DFT results

Crystal, Symmetry, System, Functional, Electron affinity (EA) [eV]
Ca2GaRuO6, "P21/c, #14", "(10-1) surface, outermost layer a half layer of O, subsurface a half layer of O and O, from the bulk band edges", r2SCAN meta-GGA, 5.04